DFT results

compound  space group  system  theory  remark  ρ_film (5 nm, 295 K) [μΩ·cm]  ρ_film (10 nm, 295 K) [μΩ·cm]  ρ_film (20 nm, 295 K) [μΩ·cm]
IrZr  Cmcm  (110) surface orientation, in-plane transport direction orthogonal to [001], no grain boundaries, purely diffuse surface scattering  r²SCAN + a Boltzmann size-effect model  not checked against measurements; its bulk resistivity comes from a calculation that missed its lab check  94.6  69.1  54.9